First-principles data

delafossite CuGaO2 (uniaxially strained by +1.2% along [0001]) was studied in DFT (PBEsol) (remark: doubtful), where its basal-plane (⊥ c) lattice thermal conductivity at room temperature equals 21.02 W/(m K) and its c-axis lattice thermal conductivity at room temperature equals 41.23 W/(m K).